Calculated properties

Task: estimate the r²SCAN result for intermetallic Y3Mg4Ag (space group P4/mmm).
Answer: interband ε2 (0.5 eV) 56, interband ε2 (0.75 eV) 44, interband ε2 (1 eV) 39, interband ε2 (1.25 eV) 30, interband ε2 (1.5 eV) 26 and interband ε2 (2 eV) 16

Q: What does r²SCAN give for intermetallic Sr2Cu4Ga3Al (space group P-4m2)?
A: The interband ε2 (0.5 eV) is 80, the interband ε2 (0.75 eV) is 33, the interband ε2 (1 eV) is 30, the interband ε2 (1.25 eV) is 26, the interband ε2 (1.5 eV) is 23 and the interband ε2 (2 eV) is 14.

Task: estimate the r²SCAN result for Rh3InSnS2 (space group R-3m).
Answer: interband ε2 (3 eV) 11 and interband ε2 (5 eV) 9.6

Q: What does r²SCAN give for the tungsten molybdenum manganese boride W2MoMnB4 (space group Pmm2)?
A: The interband ε2 (3 eV) is 14 and the interband ε2 (5 eV) is 14.

Task: estimate the r2SCAN+rVV10 result for the strontium calcium lanthanum telluride SrCa2LaTe4 (space group P2/m).
Answer: interband ε2 (3 eV) 2.2 and interband ε2 (5 eV) 6.9

Task: estimate the r²SCAN result for the calcium nickel phosphide CaNi2P4 (space group I4/mmm).
Answer: interband ε2 (0.5 eV) 36, interband ε2 (0.75 eV) 22, interband ε2 (1 eV) 14, interband ε2 (1.25 eV) 11, interband ε2 (1.5 eV) 14 and interband ε2 (2 eV) 13

Task: estimate the r2SCAN+U result for the silver manganese oxide AgMn7O12 (space group Im-3).
Answer: interband ε2 (3 eV) 3.8 and interband ε2 (5 eV) 6.6

Q: What does r²SCAN give for La3Cu4Ge4 (space group Immm)?
A: The interband ε2 (0.5 eV) is 21, the interband ε2 (0.75 eV) is 12, the interband ε2 (1 eV) is 12, the interband ε2 (1.25 eV) is 20, the interband ε2 (1.5 eV) is 22 and the interband ε2 (2 eV) is 18.